Computed values

Formula & Symmetry & Method & Incompressibility [GPa] \\
\hline
rhombohedral USrMg$_{2}$O$_{6}$ & R-3, No. 148 & DFT (PBEsol) & 122 \\
cubic Pt$_{3}$La & Pm-3m, No. 221 & PET-OMat-S (machine-learned potential) & 134 \\
monoclinic PdNi$_{3}$Nb$_{8}$ & C2/m, No. 12 & DFT (PBEsol) & 199 \\
YFeIn5 & P4/mmm & DFT (PBEsol) & 71 \\